DFT-r2SCAN predicts that an additional H atom in a-Ir45Ta55 (strongest binding site per cell, averaged across cells) (remark: a learned potential made the glass) has a distance from H to the nearest host atom of 1.92 Å and a coordination number of H of 3.7.
DFT-r2SCAN gives an additional H atom in a-Ni50Zr50 (strongest binding site per cell, averaged across cells) (remark: a learned potential made the glass) a distance from H to the nearest host atom of 2.04 Å and a coordination number of H of 4.
DFT-r2SCAN gives an extra H atom in amorphous Ta50N32O18 (mean over cells, at the highest saddle of the easiest endless path) (remark: a learned potential made the glass) a distance from H to the nearest host atom of 1.81 Å and a coordination number of H of 3.3.
DFT-r2SCAN predicts that an additional H atom in a-Ta2N (mean over cells, at the highest saddle of the easiest endless path) (remark: a learned potential made the glass) has a distance from H to the nearest host atom of 1.89 Å and a coordination number of H of 4.3.
DFT-r2SCAN gives an additional H atom in a-Ta4N5 (mean over cells, at the highest saddle of the easiest endless path) (remark: a learned potential made the glass) a distance from H to the nearest host atom of 1.44 Å and a coordination number of H of 3.7.